Within r2SCAN, V4Mo2MnFe (#25) is found to have a mean distance from Fe to its 14 nearest neighbours of 2.701 Å.